First-principles data

According to revTPSS, Ag1 Ca1 In4 [Cmcm, No. 63] has an energy of formation of -0.26 eV/atom. At the HSEsol level, Zn16PbSi16Sb31 [C2] shows a density of 5.28 g/cm³ and an energy above competing phases of 61 meV/atom. According to DFT-r2SCAN, ZnAl2S4 (zinc aluminum sulfide) [Fd-3m, No. 227] (remark: no self-trapped carrier was found) has a hole self-trapping energy of 0.00 eV. According to DFT-HSE06, Bi7 Fe1 S48 Sb24 [P1, No. 1] has a computed band gap of 1.40 eV. At the DFT-r2SCAN level, CoO2H [R-3m] shows an energy of formation of -1.24 eV/atom. According to r²SCAN+rVV10, Co2 Fe1 Se4 [C2/m, No. 12] has a largest atomic moment of 3.03 μB, a magnetisation of 0.00 T, a size of the spin polarisation at Fermi level of 0.00 % and a lead of parallel spins over the best other order of -43 meV per magnetic atom. At the DFT-r2SCAN level, Sr4Os6O19 [I23] shows a net moment of 0.00 μB/atom. According to r²SCAN+rVV10, antiperovskite Mg3SbN has a shear modulus of 70 GPa and a Young's modulus of 166 GPa. According to DFT-HSE06, Al1 Cd1 Cu1 S3 [Cm, No. 8] has a computed least direct gap of 1.94 eV, a computed band gap with spin-orbit coupling of 1.92 eV, a density of 3.99 g/cm³ and an energy above competing phases of 30 meV/atom. According to r²SCAN+rVV10, Cl6 Cr1 In1 [C2, No. 5] has a volume of 24.3 Å³/atom. According to DFT-r2SCAN, In12 O28 Tc1 V3 [Imm2, No. 44] has a volume of 12.1 Å³/atom. According to r²SCAN+rVV10, La3 O6 Y1 [Ia-3, No. 206] has a bulk modulus of 126 GPa. According to DFT-r2SCAN, Co4 Fe3 Ge1 [P4/mmm, No. 123] has a bulk modulus of 201 GPa. At the DFT-r2SCAN level, La5 Pd1 Se4 [I4/mmm, No. 139] shows a density of 6.51 g/cm³, an energy above competing phases of 34 meV/atom, a cohesive energy of 5.33 eV/atom and a states at Fermi level of 0.70 per eV per atom. At the DFT-r2SCAN level, Fe1 Ge5 Re2 [P-4n2, No. 118] shows a computed least direct gap of 0.77 eV. At the r²SCAN+rVV10 level, the (0001) surface of Tm6WO12 [R-3] (remark: 4f levels left out) shows a semilocal electron affinity of 3.17 eV and a semilocal ionisation energy of 6.54 eV.